DFT results

single Bi adatom at a close-packed step on vicinal Ag(100) / transition-state theory on PBEsol with r2SCAN+rVV10's prefactor (remark: the same calculation in r2SCAN+rVV10 missed its lab check on barriers) / rate per path of descending the step by a hop (25 °C): 1.1e-07 s⁻¹ / rate per path of descending the step by a hop (100 °C): 0.00079 s⁻¹ / rate per path of descending the step by a hop (250 °C): 20 s⁻¹ / rate per path of descending the step by a hop (400 °C): 5600 s⁻¹
isolated Ta(ads) at step B (triangular microfacet) of Ir(111) / transition-state theory on r2SCAN+rVV10 (remark: this method missed its lab check on barriers; the program warned about an electronic state) / rate per path of descending the step by a hop (25 °C): 7.1e-06 s⁻¹ / rate per path of descending the step by a hop (100 °C): 0.024 s⁻¹ / rate per path of descending the step by a hop (250 °C): 260 s⁻¹ / rate per path of descending the step by a hop (400 °C): 44000 s⁻¹
single copper adatom at an A-type step, with its square microfacet, on Zr(0001) / transition-state theory on RPBE with PBEsol's prefactor (remark: the same calculation in r2SCAN+rVV10 missed its lab check on barriers; the program warned about an electronic state; the slab's magnetism may be an artefact) / rate per path of descending the step by a hop (25 °C): 2800 s⁻¹ / rate per path of descending the step by a hop (100 °C): 170000 s⁻¹ / rate per path of descending the step by a hop (250 °C): 1.9e+07 s⁻¹ / rate per path of descending the step by a hop (400 °C): 2.5e+08 s⁻¹
a single Al adatom at a close-packed step of Ta(110) / transition-state theory on RPBE with PBEsol's prefactor (remark: the same calculation in r2SCAN+rVV10 missed its lab check on barriers) / rate per path of descending the step by a hop (25 °C): 0.011 s⁻¹ / rate per path of descending the step by a hop (100 °C): 9.7 s⁻¹ / rate per path of descending the step by a hop (250 °C): 22000 s⁻¹ / rate per path of descending the step by a hop (400 °C): 1.6e+06 s⁻¹
a single Au adatom at a close-packed step of Al(100) / transition-state theory on PBEsol with r2SCAN+rVV10's prefactor (remark: the same calculation in r2SCAN+rVV10 missed its lab check on barriers) / rate per path of descending the step by a hop (25 °C): 0.00086 s⁻¹ / rate per path of descending the step by a hop (100 °C): 1.1 s⁻¹ / rate per path of descending the step by a hop (250 °C): 4000 s⁻¹ / rate per path of descending the step by a hop (400 °C): 380000 s⁻¹
a single Cr adatom at a B step (with a triangular microfacet) of Hf(0001) / transition-state theory on RPBE with PBEsol's prefactor (remark: the same calculation in r2SCAN+rVV10 missed its lab check on barriers; the search for paths was incomplete; a saddle lies slightly off the traced path) / rate per path of descending the step by a hop (25 °C): 8.5e-05 s⁻¹ / rate per path of descending the step by a hop (100 °C): 0.17 s⁻¹ / rate per path of descending the step by a hop (250 °C): 1000 s⁻¹ / rate per path of descending the step by a hop (400 °C): 130000 s⁻¹
a single Fe adatom at a B step (with a triangular microfacet) of Ru(0001) / transition-state theory on PBEsol (remark: the same calculation in r2SCAN+rVV10 missed its lab check on barriers) / rate per path of descending the step by a hop (25 °C): 2.8 s⁻¹ / rate per path of descending the step by a hop (100 °C): 710 s⁻¹ / rate per path of descending the step by a hop (250 °C): 390000 s⁻¹ / rate per path of descending the step by a hop (400 °C): 1.3e+07 s⁻¹
a single Sb adatom at an A step (with a square microfacet) of Pd(111) / transition-state theory on PBEsol (remark: the same calculation in r2SCAN+rVV10 missed its lab check on barriers) / rate per path of descending the step by a hop (25 °C): 0.0054 s⁻¹ / rate per path of descending the step by a hop (100 °C): 4.7 s⁻¹ / rate per path of descending the step by a hop (250 °C): 11000 s⁻¹ / rate per path of descending the step by a hop (400 °C): 760000 s⁻¹
single W adatom at a close-packed step on vicinal Nb(110) / transition-state theory on r2SCAN+rVV10 with PBEsol's prefactor (remark: this method missed its lab check on barriers; the adatom is metastable, as it's lower once it enters or rearranges the surface; the program warned about an electronic state; the slab's magnetism may be an artefact) / rate per path of descending the step by a hop (25 °C): 2e-22 s⁻¹ / rate per path of descending the step by a hop (100 °C): 1.3e-15 s⁻¹ / rate per path of descending the step by a hop (250 °C): 7.7e-08 s⁻¹ / rate per path of descending the step by a hop (400 °C): 0.0016 s⁻¹
single ruthenium adatom at an A-type step, with its square microfacet, on Re(0001) / transition-state theory on PBEsol with r2SCAN+rVV10's prefactor (remark: the same calculation in r2SCAN+rVV10 missed its lab check on barriers) / rate per path of descending the step by a hop (25 °C): 8.5e-08 s⁻¹ / rate per path of descending the step by a hop (100 °C): 0.00078 s⁻¹ / rate per path of descending the step by a hop (250 °C): 25 s⁻¹ / rate per path of descending the step by a hop (400 °C): 8100 s⁻¹
isolated Mn(ads) at step B (triangular microfacet) of Mg(0001) / transition-state theory on r2SCAN+rVV10 (remark: this method missed its lab check on barriers) / rate per path of descending the step by a hop (25 °C): 4e+07 s⁻¹ / rate per path of descending the step by a hop (100 °C): 3e+08 s⁻¹ / rate per path of descending the step by a hop (250 °C): 3e+09 s⁻¹ / rate per path of descending the step by a hop (400 °C): 1.1e+10 s⁻¹
single Ir adatom at a B step (with a triangular microfacet) of fcc Co(111) / transition-state theory on r2SCAN+rVV10 with RPBE's prefactor (remark: this method missed its lab check on barriers; the adatom is metastable, as it's lower once it enters or rearranges the surface) / rate per path of descending the step by a hop (25 °C): 1.8e-09 s⁻¹ / rate per path of descending the step by a hop (100 °C): 3e-05 s⁻¹ / rate per path of descending the step by a hop (250 °C): 1.9 s⁻¹ / rate per path of descending the step by a hop (400 °C): 890 s⁻¹
isolated Zr(ads) at step B (triangular microfacet) of Pt(111) / transition-state theory on RPBE with PBEsol's prefactor (remark: the same calculation in r2SCAN+rVV10 missed its lab check on barriers; the adatom is metastable, as it's lower once it enters or rearranges the surface; the program warned about an electronic state) / rate per path of descending the step by a hop (25 °C): 1100 s⁻¹ / rate per path of descending the step by a hop (100 °C): 81000 s⁻¹ / rate per path of descending the step by a hop (250 °C): 1.1e+07 s⁻¹ / rate per path of descending the step by a hop (400 °C): 1.6e+08 s⁻¹
single Ir adatom at a close-packed step on vicinal W(110) / transition-state theory on RPBE with r2SCAN+rVV10's prefactor (remark: the same calculation in r2SCAN+rVV10 missed its lab check on barriers) / rate per path of descending the step by a hop (25 °C): 9.6e-07 s⁻¹ / rate per path of descending the step by a hop (100 °C): 0.0041 s⁻¹
single Nb adatom at a close-packed step on vicinal Mo(110) / transition-state theory on PBEsol with r2SCAN+rVV10's prefactor (remark: the same calculation in r2SCAN+rVV10 missed its lab check on barriers) / rate per path of descending the step by a hop (25 °C): 2.2e-14 s⁻¹ / rate per path of descending the step by a hop (100 °C): 3.8e-09 s⁻¹ / rate per path of descending the step by a hop (250 °C): 0.0037 s⁻¹ / rate per path of descending the step by a hop (400 °C): 7.6 s⁻¹
a single Al adatom at an A step (with a square microfacet) of Ti(0001) / transition-state theory on RPBE with PBEsol's prefactor (remark: the same calculation in r2SCAN+rVV10 missed its lab check on barriers) / rate per path of descending the step by a hop (25 °C): 3.6e-06 s⁻¹ / rate per path of descending the step by a hop (100 °C): 0.017 s⁻¹ / rate per path of descending the step by a hop (250 °C): 270 s⁻¹ / rate per path of descending the step by a hop (400 °C): 57000 s⁻¹